Simulation summary

[r2SCAN on r2SCAN+rVV10 geometries] bare Ru(0001), surface Ru atom (bonded to 9 Ru; level with the surface's top heavy atom; one of 16 alike): Ru Bader charge (ground state) = -0.06 e, final-state partial charge on Ru from Bader analysis, including the charge of the core hole = -0.32 e